DFT results

## β-silicon nitride, substitutional Os impurity at the Si site, charge +1, spin 1/2, about Cs symmetry, nucleus: Si with 4 N at 1.73 to 1.75 Å, 3.26 Å from the atom with the most spin, mean of 2 alike
DD-PBE0 on HSE06 geometries results
atomic spin population (Voronoi partitioning): 0.008 electrons

## HZO (space group Pc), substitutional F impurity at the O site complexed with a substitutional C impurity at the O site, polar orthorhombic phase, Hf and Zr in alternate (001) planes, charge 0, spin 1/2, on the O site with 1 Hf and 2 Zr at a mean 2.11 Å and the O site with 2 Hf and 2 Zr at a mean 2.19 Å, about C1 symmetry, nucleus: Hf with 6 O at 2.07 to 2.31 Å and 1 C at 2.26 Å, 2.26 Å from the atom with the most spin
PBEsol on HSE06 geometries results
remark: this charge is never the stable one
atomic spin population (Voronoi partitioning): 0.041 electrons

## monoclinic zirconia (space group P2_1/c), substitutional Co impurity at the Zr site, charge -1, spin 2, about C1 symmetry, nucleus: Zr with 7 O at 2.05 to 2.29 Å, 3.82 Å from the atom with the most spin
DFT-HSE06 results
atomic spin population (Voronoi partitioning): 0.010 electrons
s-orbital spin population in the atom's PAW sphere: 0.004 electrons
p-orbital spin population in the atom's PAW sphere: 0.001 electrons
d-projected spin magnetization within the atom's PAW sphere: 0.006 electrons
atomic f spin population ρf (PAW sphere): 0.001 electrons

## baddeleyite-type hafnium oxide, substitutional Sn impurity at the Hf site complexed with a substitutional Si impurity at the Hf site, charge +1, spin 1/2, about C1 symmetry, nucleus: Sn with 6 O at 1.99 to 2.11 Å, part of the defect, 4.86 Å from the atom with the most spin
PBEsol on HSE06 geometries results
atomic spin population (Voronoi partitioning): 0.000 electrons

## gallium phosphide, P vacancy complexed with a substitutional Si impurity at the Ga site, charge -1, spin 1/2, about C1 symmetry, nucleus: Si with 3 P at 2.32 to 2.36 Å, part of the defect, 3.49 Å from the atom with the most spin
DFT-HSE06 results
remark: a lower, rearranged state exists
atomic spin population (Voronoi partitioning): 0.047 electrons
s-orbital spin population in the atom's PAW sphere: 0.011 electrons
p-orbital spin population in the atom's PAW sphere: 0.006 electrons
d-projected spin magnetization within the atom's PAW sphere: 0.001 electrons

## 4H-silicon carbide, substitutional Ti impurity at the Si site complexed with a substitutional O impurity at the C site, 4H polytype, charge +1, spin 1/2, on the hexagonal site of C and the quasi-cubic site of Si, about Cs symmetry, nucleus: Si with 4 C at 1.86 to 1.91 Å, 3.24 Å from the atom with the most spin
DFT-HSE06 results
atomic spin population (Voronoi partitioning): 0.012 electrons
s-orbital spin population in the atom's PAW sphere: 0.004 electrons
p-orbital spin population in the atom's PAW sphere: 0.004 electrons
d-projected spin magnetization within the atom's PAW sphere: 0.001 electrons

## diamond-cubic Ge (space group Fd-3m), Ga on Ge's site next to S on Ge's site, at the measured lattice, charge 0, spin 1/2, about C3v symmetry, nucleus: Ge with 4 Ge at 2.45 Å, 7.94 Å from the atom with the most spin, mean of 6 alike
DFT-HSE06 results
remark: the cell is far too small for this state; sensitive to the k-mesh
atomic spin population (Voronoi partitioning): 0.008 electrons
s-orbital spin population in the atom's PAW sphere: 0.003 electrons
p-orbital spin population in the atom's PAW sphere: 0.001 electrons

## diamond cubic Si (space group Fd-3m), Au on Si's site next to interstitial Cr, charge 0, spin 3/2, about C3v symmetry, nucleus: Si with 4 Si at 2.36 to 2.42 Å and 1 Cr at 2.75 Å, 2.75 Å from the atom with the most spin, mean of 3 alike
DFT-HSE06 results
remark: may be spin-contaminated; sensitive to the k-mesh
atomic spin population (Voronoi partitioning): 0.035 electrons
s-orbital spin population in the atom's PAW sphere: -0.001 electrons
p-orbital spin population in the atom's PAW sphere: 0.002 electrons
d-projected spin magnetization within the atom's PAW sphere: 0.003 electrons

## beta-gallium oxide, substitutional Ti impurity at the Ga site complexed with a substitutional Li impurity at the Ga site, charge 0, spin 1/2, on the Ga site with 4 O at a mean 1.84 Å and the Ga site with 6 O at a mean 2.00 Å, about C1 symmetry, nucleus: Ga with 4 O at 1.83 to 1.86 Å, 3.31 Å from the atom with the most spin
DFT-HSE06 results
atomic spin population (Voronoi partitioning): -0.002 electrons
s-orbital spin population in the atom's PAW sphere: -0.001 electrons
p-orbital spin population in the atom's PAW sphere: -0.002 electrons
d-projected spin magnetization within the atom's PAW sphere: 0.001 electrons

## cubic yttrium oxide, substitutional Hf impurity at the Y site complexed with a substitutional Hf impurity at the Y site, charge -1, spin 1/2, on the Y site with 6 O at a mean 2.28 Å and the Y site with 6 O at a mean 2.28 Å, about C1 symmetry, nucleus: Y with 6 O at 2.25 to 2.36 Å, 3.77 Å from the atom with the most spin
r2SCAN on HSE06 geometries results
atomic spin population (Voronoi partitioning): 0.150 electrons

## IGZO (space group P2/m), substitutional Rh impurity at the Ga site, Ga and Zn ordered in rows, charge -1, spin 1/2, about Cs symmetry, nucleus: Rh with 5 O at 2.07 to 2.25 Å, part of the defect and with the most spin
PBEsol on HSE06 geometries results
atomic spin population (Voronoi partitioning): 0.740 electrons

## indium phosphide, H interstitial complexed with a substitutional B impurity at the In site, charge 0, spin 1/2, about C3v symmetry, nucleus: In with 4 P at 2.54 to 2.55 Å, 2.54 Å from the atom with the most spin, mean of 3 alike
DFT-HSE06 results
remark: this charge is never the stable one
atomic spin population (Voronoi partitioning): 0.007 electrons
s-orbital spin population in the atom's PAW sphere: -0.003 electrons
p-orbital spin population in the atom's PAW sphere: -0.004 electrons
d-projected spin magnetization within the atom's PAW sphere: 0.008 electrons

## gallium nitride, substitutional Fe impurity at the Ga site complexed with a substitutional Cd impurity at the Ga site, charge 0, spin 2, about C1 symmetry, nucleus: Cd with 4 N at 2.16 to 2.24 Å, part of the defect, 3.2 Å from the atom with the most spin
r2SCAN on HSE06 geometries results
atomic spin population (Voronoi partitioning): -0.004 electrons

## gallium arsenide, substitutional Ir impurity at the Ga site, charge +1, spin 1/2, about C3v symmetry, nucleus: As with 1 Ir at 2.40 Å and 3 Ga at 2.48 Å, 2.4 Å from the atom with the most spin
r2SCAN on HSE06 geometries results
remark: sensitive to the k-mesh
atomic spin population (Voronoi partitioning): 0.154 electrons

## cubic diamond (carbon), Be substitutional complexed with a Be substitutional, charge +1, spin 1/2, about Cs symmetry, nucleus: C with 4 C at 1.51 to 1.56 Å, 1.51 Å from the atom with the most spin
r2SCAN on HSE06 geometries results
atomic spin population (Voronoi partitioning): -0.001 electrons

## alpha-quartz SiO2 (space group P3221), C on Si's site next to Zr on Si's site, charge +1, spin 1/2, about C1 symmetry, nucleus: Si with 4 O at 1.60 to 1.63 Å, 3.4 Å from the atom with the most spin
DFT-HSE06 results
atomic spin population (Voronoi partitioning): 0.000 electrons

## rutile (titanium dioxide), substitutional Mn impurity at the Ti site, charge 0, spin 3/2, about D2h symmetry, nucleus: Ti with 6 O at 1.92 to 2.00 Å, 3.56 Å from the atom with the most spin, mean of 4 alike
DFT-HSE06 results
atomic spin population (Voronoi partitioning): 0.005 electrons
d-projected spin magnetization within the atom's PAW sphere: 0.005 electrons